Calculated properties

Q: What does DFT-PBEsol give for YMn₂B₂ [I4/mmm, no. 139]?
A: The formation energy is -0.41 eV/atom.

Task: estimate the DFT-r2SCAN result for In on the Zn site in La₂Rh₃Zn [R3̄m, no. 166] (on 1 of 4 sublattice sites).
Answer: substitution energy -0.01 eV